Calculated properties

compound  space group  method  result
YAg₆Al₆  Immm  r2SCAN  states at the Fermi level per eV per atom of its element (Y 4d) 0.67; states at the Fermi level per eV per atom of its element (Ag 4d) 0.053; states at the Fermi level per eV per atom of its element (Al 3p) 0.24
Ca2CuGa3Ge4  P-4m2  r2SCAN  states at the Fermi level per eV per atom of its element (Ca 3d) 0.13; states at the Fermi level per eV per atom of its element (Cu 3d) 0.072; states at the Fermi level per eV per atom of its element (Ga 4s) 0.062; states at the Fermi level per eV per atom of its element (Ga 4p) 0.12; states at the Fermi level per eV per atom of its element (Ge 4s) 0.049; states at the Fermi level per eV per atom of its element (Ge 4p) 0.23
La2Te  I4/mmm  r2SCAN+rVV10  states at the Fermi level per eV per atom of its element (La 5d) 1.03; states at the Fermi level per eV per atom of its element (La 4f) 0.13; states at the Fermi level per eV per atom of its element (Te 5s) 0.009; states at the Fermi level per eV per atom of its element (Te 5p) 0.056
YSc3Rh2  Pmc21  r2SCAN  states at the Fermi level per eV per atom of its element (Y 4d) 0.96; states at the Fermi level per eV per atom of its element (Sc 3d) 1.02; states at the Fermi level per eV per atom of its element (Rh 4d) 0.18
MgRh2CuB  P4/mmm  r2SCAN  states at the Fermi level per eV per atom of its element (Rh 4d) 0.11; states at the Fermi level per eV per atom of its element (Cu 3d) 0.041; states at the Fermi level per eV per atom of its element (B 2p) 0.097
Fe₃RhIr₂  Cmmm  r2SCAN  states at the Fermi level per eV per atom of its element (Fe 3d) 0.21; states at the Fermi level per eV per atom of its element (Rh 4d) 0.49; states at the Fermi level per eV per atom of its element (Ir 5d) 0.21
TiV₈  I4/mmm  r2SCAN  states at the Fermi level per eV per atom of its element (Ti 3d) 0.85; states at the Fermi level per eV per atom of its element (V 3d) 0.99
UCr₂Si₂  I4/mmm  r2SCAN  states at the Fermi level per eV per atom of its element (U 6d) 0.27; states at the Fermi level per eV per atom of its element (U 5f) 2.74; states at the Fermi level per eV per atom of its element (Cr 3d) 0.38; states at the Fermi level per eV per atom of its element (Si 3p) 0.10